Calculated properties

At the DFT (LDA) level, the monoclinic CsCaMnCl6(1 0 0) surface (space group C2, No. 5) (13.8 Å slab) shows an E_vac − E_VBM of 6.50 eV.

At the TASK level, a (010) surface slab of silicon disulfide (thickness ≈ 12 Å, Te substituted for the outermost S) shows an E_vac − E_VBM of 6.05 eV.

At the r2SCAN+rVV10 level, the rhombohedral CsO3Cl(11-20) surface (space group R3m, No. 160) (9.5 Å slab) shows an E_vac − E_VBM of 6.65 eV.

According to PBEsol+D3, the orthorhombic Rb2PbO3(1 1 0) surface (space group Pnma, No. 62) (7.9 Å slab) has an E_vac − E_VBM of 3.88 eV.

According to DFT-r2SCAN, the (10-11) surface of BaMg2P2O8 (space group P-3) (4.0 Å film) has an E_vac − E_VBM of 6.66 eV.

According to DFT-r2SCAN, the rhombohedral lithium antimonate(11-20) surface (space group R-3c, No. 167) (10.4 Å slab) has an E_vac − E_VBM of 7.70 eV.

At the optB86b-vdW level, the monoclinic Mg6SSe5(0 1 0) surface (space group C2/m, No. 12) (5.7 Å slab) shows an E_vac − E_VBM of 4.72 eV.

At the DFT-PBEsol level, the orthorhombic In2PAs(1 0 0) surface (space group Pmn21, No. 31) (8.5 Å slab) shows an E_vac − E_VBM of 5.06 eV.